Simulation summary

We ran HSE06 on PoO(TeO3) (Ima2, no. 46) and found that its n-type Fermi surface complexity factor N_v*K* from HSE06 is 2.4, its minimum eigenvalue of the electron effective mass tensor at the HSE06 level is 0.36 m_0, its HSE06 conduction-band effective mass in the heavy-mass direction is 2.08 m_0, its min[E_CB2(k) − E_CB1(k)] for k near the CBM (HSE06) is 0.17 eV, its assured electron complexity factor (HSE06) is 2.4 and its assured electron density-of-states effective mass (HSE06) is 1.17 m_0.

When Ba2Ge3SiO10 (C2/m, no. 12) is calculated with HSE06, the n-type Fermi surface complexity factor N_v*K* from HSE06 is 1, the minimum eigenvalue of the electron effective mass tensor at the HSE06 level is 0.31 m_0, the HSE06 conduction-band effective mass in the heavy-mass direction is 0.54 m_0, the min[E_CB2(k) − E_CB1(k)] for k near the CBM (HSE06) is 0.50 eV, the assured electron complexity factor (HSE06) is 1 and the assured electron density-of-states effective mass (HSE06) is 0.37 m_0.